Calculations on Sc2As in P4/nmm, tetragonal with GGA-PBE yield a magnetic moment of 0.00 μB/atom.

Calculations on Co2Mn4Si3 in Amm2, orthorhombic with r²SCAN yield a magnetic moment of 1.57 μB/atom.

Calculations on Zr2OSe3 in P2_1/m, monoclinic with r²SCAN+rVV10 yield a magnetic moment of 0.00 μB/atom.

Calculations on AgMgLa in P-62m, hexagonal with GGA-PBE yield a magnetic moment of 0.00 μB/atom.

Calculations on Si2O3Br2 in I4_1, tetragonal with r²SCAN yield a magnetic moment of 0.00 μB/atom.

Calculations on AlNi2NaO4 in Cmmm, orthorhombic with r²SCAN+U yield a magnetic moment of 0.00 μB/atom.

Calculations on cubic perovskite NbRbO3 with r²SCAN yield a magnetic moment of 0.00 μB/atom.

With r²SCAN, we obtain for HgAu3 in R-3m, rhombohedral a magnetic moment of 0.00 μB/atom.

With r²SCAN, we obtain for Bi9Rh4La13Te4 in R3, rhombohedral a magnetic moment of 0.00 μB/atom.

Calculations on NiRb2P2 in I4/m, tetragonal with r²SCAN (remark: the magnetic order is undecided) yield a magnetic moment of 0.00 μB/atom.

With r²SCAN, we obtain for PtNiSc2P2 in Pmn2_1, orthorhombic a magnetic moment of 0.00 μB/atom.

Calculations on ZrTaSi in I4/mmm with GGA-PBE yield a magnetic moment of 0.00 μB/atom.

Calculations on Ru3Pa3Th4 in P6_3mc, hexagonal with LDA yield a magnetic moment of 0.00 μB/atom.

With HSE, we obtain for Na2H3F5 in Cm, monoclinic a magnetic moment of 0.00 μB/atom.

Calculations on BiTe2 in C2/m, monoclinic with r²SCAN+rVV10 yield a magnetic moment of 0.00 μB/atom.

With HSE, we obtain for NaBaPtH3 in P63/mmc a magnetic moment of 0.00 μB/atom.